Computed values

r2SCAN+rVV10 run on yttrium-doped HfO2 in the polar Pca2_1 phase, Y on 6.25% of cation sites with compensating V_O on 1.56% of O sites, (111) film at -1% biaxial strain, one quasi-random Hf30Y2O63 cell, uniform polarization reversal through the tetragonal structure (remark: this method missed its lab check; real films switch at far lower fields) finished: intrinsic switching field from the maximum slope of the energy path, forward = 14.6 MV/cm, ideal coercive field from the steepest point of the switching energy profile, backward = 12.5 MV/cm